Calculated properties

Crystal	Space group	Theory	Remark	Formation energy [eV atom⁻¹]	experiment
Cd2SnPbAs4	I-42m, #121	r2SCAN+SOC	doubtful: it includes the strain energy of another functional's geometry	-0.1	-
Ti3Mo3Ge2Si	P-62m	MACE-MPA-0 (machine-learned potential)	-	-0.6	-
LiAl3	Cmmm, #65	HSE06	-	-0.1	-
Sn3Si11	R3m, #160	WC	doubtful: it includes the strain energy of another functional's geometry	0.1	-
BaCaAg2Sn2	Imm2, #44	LDA	doubtful: it includes the strain energy of another functional's geometry	-0.5	-
CsRbZn2Bi2	P-3m1, #164	PBEsol+D3(BJ)	-	-0.2	-
InBiS2	R-3m	PBEsol	-	-0.4	-
NaBrCl2	R-3m, #166	vdW-DF-cx	-	-1.1	-
Zr2GaSi2	C2/c, #15	PET-OMat-S (machine-learned potential)	-	-0.7	-
AgCu2SbO4	I-42m	r2SCAN	doubtful: it relaxed to a cell whose proportions differ from the given one's by over 8%	-0.7	-
CaZnAuAl	Cmc21, #36	PET-OMat-S (machine-learned potential)	-	-0.5	-
GaSbO4	F-43m	PBEsol	-	-1.3	-
HfTi5C6	P-3m1, #164	r2SCAN	-	-1.0	-
AlAsO4	P2/c	r2SCAN+D3(BJ)-ATM	doubtful: it includes the strain energy of another functional's geometry	-2.2	AlAsO4 (P3121): formation enthalpy -2.4721 eV/atom (298.15 K)
Ba2AgP	R3m	WC	-	-0.7	-
Ba2GaSi	Amm2, #38	SevenNet-0 (machine-learned potential)	-	-0.5	-